Simulation summary

Calculations on Ge3Si (P3m1, No. 156) with DFT-r2SCAN yield a density ρ of 4.62 g/cm^3, an energy relative to competing phases of 25 meV atom⁻¹ and a cohesive energy (E_coh) of 4.05 eV/atom.
Calculations on the (01-12) facet of Al3La2Si3 (P3m1, No. 156) with DFT-r2SCAN yield a surface energy of 0.9 J/m².
Calculations on the (1 1 2) facet of CdN4Sn2Zn (I-4, No. 82) with r2SCAN+rVV10 (remark: may be polar) yield a surface energy of 2.1 J/m².
With r2SCAN+rVV10, we obtain for Al3CV2 (P6_3/mmc, No. 194) a cell volume per atom of 13 Å3/atom.